First-principles data

DFT-PBEsol gives a slab model of the (100) surface of WRh₂Co (t_film ≈ 8 Å, surface ∥ parent {0001}_hex, Mo replacing the outermost Co) an average distance from each atom to its closest neighbor of 2.563 Å, a separation of the outermost nuclei along the surface normal of 6.548 Å and a shortest interatomic distance between a substituted site and the remainder of the film of 2.593 Å.
DFT-r2SCAN predicts that the (11-20) surface of GeSi5C2 (space group P3m1) (5.0 Å film) has an average distance from each atom to its closest neighbor of 1.987 Å, an extent of the slab's atomic coordinates along the surface normal of 4.410 Å and a minimum interatomic distance of 1.784 Å.
DFT-r2SCAN predicts that the (101̄1) surface plane of IrPt₃Ni₃ (space group R3̄, rhombohedral) (11.0 Å thick layer) has an average distance from each atom to its closest neighbor of 2.509 Å, an extent of the slab's atomic coordinates along the surface normal of 10.16 Å and a minimum interatomic distance of 2.458 Å.
DFT-r2SCAN predicts that the (112̄0) surface plane of Nb₂WCN₂ (space group P6̄m2, hexagonal) (7.3 Å thick layer) has an average distance from each atom to its closest neighbor of 2.118 Å, an extent of the slab's atomic coordinates along the surface normal of 5.824 Å and a minimum interatomic distance of 1.985 Å.